According to DFT (r2SCAN), orthorhombic Co₂RhW (space group Cmcm) has a magnetic moment of 0.00 μB per atom. At the DFT (r2SCAN) level, cubic Co₂MnV (space group Fm-3m) shows a magnetic moment of 1.48 μB per atom. At the DFT (r2SCAN) level, tetragonal NPPaPd (space group P4/nmm) shows a magnetic moment of 0.00 μB per atom. According to DFT (r2SCAN), monoclinic AsMnPd (space group Pm) has a magnetic moment of 0.00 μB per atom. At the r²SCAN+U level, triclinic Li₅Ni₃O₁₀Ti₂ (space group P-1) shows a magnetic moment of 0.25 μB per atom. At the DFT (r2SCAN) level, cubic Ba₆NNa₁₆ (space group Im-3m) shows a magnetic moment of 0.14 μB per atom. At the r²SCAN+U level, trigonal AtGaNiO₆ (space group P-31c) shows a magnetic moment of 0.00 μB per atom. According to DFT (r2SCAN), orthorhombic CoRh₅V₂ (space group Pbam) has a magnetic moment of 0.00 μB per atom. According to r²SCAN+rVV10, trigonal Co₂La₆Pd (space group P-31m) has a magnetic moment of 0.00 μB per atom. At the DFT (r2SCAN) level, trigonal CsO₈P₂Re (space group P-3) shows a magnetic moment of 0.00 μB per atom. According to r²SCAN+rVV10, TlMgPuBr6 (space group P-31c) has a magnetic moment of 0.56 μB per atom. According to DFT (r2SCAN), monoclinic Ag₂Ba₈Sr (space group C2/m) has a magnetic moment of 0.14 μB per atom. According to DFT (r2SCAN), monoclinic As₄Cu₃O₁₆Zn₃ (space group P2₁/c) has a magnetic moment of 0.00 μB per atom. At the DFT (r2SCAN) level, monoclinic F₄Hg₂Pu (space group C2/m) shows a magnetic moment of 0.00 μB per atom. According to DFT (r2SCAN), monoclinic Ca₈PdZn₂ (space group C2/m) has a magnetic moment of 0.04 μB per atom. At the r²SCAN+rVV10 level, Rb2NaNp3S8 (space group Pc) shows a magnetic moment of 0.57 μB per atom. At the DFT (r2SCAN) level, Pt2ScO6 (space group P-31m) shows a magnetic moment of 0.11 μB per atom. At the DFT (r2SCAN) level, tetragonal Fr₃O₄Pt (space group I4/mmm) shows a magnetic moment of 0.00 μB per atom. According to DFT (r2SCAN), monoclinic EuKO₃Pd (space group C2/m) has a magnetic moment of 1.00 μB per atom. According to r²SCAN+rVV10, orthorhombic Br₃Ce₄ClO₄ (space group Amm2) has a magnetic moment of 0.33 μB per atom. According to r²SCAN+U, rhombohedral FeO₁₂P₃SnSr (space group R-3) has a magnetic moment of 0.00 μB per atom. At the DFT (r2SCAN) level, tetragonal Mn₄PtZr₅ (space group P4/mmm) shows a magnetic moment of 0.00 μB per atom. At the r²SCAN+U+rVV10 level, orthorhombic Cl₂FeO₂Sc (space group Pmm2) shows a magnetic moment of 0.00 μB per atom. At the DFT (r2SCAN) level, Ti4MnRh5 (space group P4/mmm) shows a magnetic moment of 0.50 μB per atom.